First-principles data

## C13H8ClNO3 (P-1)
r2SCAN + SOC results
r2SCAN gap with SOC: 2.15 eV

## K2CaSnBr6 (R3)
r2SCAN + SOC results
r2SCAN gap with SOC: 3.49 eV

## RbAsH2 (Pmmn)
r2SCAN + SOC results
r2SCAN gap with SOC: 2.04 eV

## benitoite-type barium zirconium silicate
r2SCAN + SOC results
r2SCAN gap with SOC: 5.38 eV

## Ge3As2P (C2/m)
r2SCAN + SOC results
r2SCAN gap with SOC: 0.68 eV

## CsSrCdBr5 (C2/c)
r2SCAN + SOC results
r2SCAN gap with SOC: 3.90 eV

## Cu3P4S3I3 (Pnma)
r2SCAN + SOC results
r2SCAN gap with SOC: 1.54 eV

## HgAl2Cl8 (C2/c)
r2SCAN + SOC results
r2SCAN gap with SOC: 3.06 eV

## Sr8Ge3N4 (Cc)
r2SCAN + SOC results
r2SCAN gap with SOC: 0.70 eV

## Ta2OCl8 (C2/m)
r2SCAN + SOC results
r2SCAN gap with SOC: 3.17 eV

## HgCdS2 (Pmn2_1)
r2SCAN + SOC results
r2SCAN gap with SOC: 0.65 eV

## Rb4BrCl3 (Cmmm)
r2SCAN + SOC results
r2SCAN gap with SOC: 5.17 eV

## C18H12 (P2_1/c)
r2SCAN + SOC results
r2SCAN gap with SOC: 1.59 eV

## SnP3O9 (P312)
r2SCAN + SOC results
r2SCAN gap with SOC: 3.80 eV

## CaAg2SnS4 (I222)
r2SCAN + SOC results
r2SCAN gap with SOC: 0.68 eV

## FrPbF5 (Imma)
r2SCAN + SOC results
r2SCAN gap with SOC: 3.36 eV